Computed values

## AlP (F-43m) with Zn on 1.56% of the Al sites (3.8×10²⁰ cm⁻³), periodic array of neutral dopants, at the undoped r2SCAN lattice, no spin-orbit coupling
TASK on r2SCAN geometries results
remark: the same calculation in HSE06 missed its lab check
computed doping-induced band gap change between the host-like band edges: -0.068 eV

## anatase-phase TiO$_2$ (space group I41/amd) with 3.12% of the O atoms replaced by Cl (1.8×10²¹ cm⁻³), periodic array of neutral dopants, at the undoped r2SCAN lattice, site symmetry m, no spin-orbit coupling
HSE06 on r2SCAN geometries results
remark: this method missed its lab check
computed doping-induced band gap change between the host-like band edges: 0.062 eV

## heavily oxygen-doped GaP (F-43m, 1.5×10²¹ dopant atoms/cm³ on 6.25% of the phosphorus sites), periodic array of neutral dopants, at the undoped r2SCAN lattice, no spin-orbit coupling
TASK on r2SCAN geometries results
remark: not checked against measurements
computed doping-induced band gap change between the host-like band edges: 0.249 eV

## F-43m AlSb host with oxygen incorporated at 1.56% of the antimony lattice positions (2.7×10²⁰ cm⁻³), periodic array of neutral dopants, at the undoped r2SCAN+rVV10 lattice, site symmetry 3m, no spin-orbit coupling
TASK on r2SCAN geometries results
remark: not checked against measurements; other states lie between the host-like edges
computed doping-induced band gap change between the host-like band edges: 0.018 eV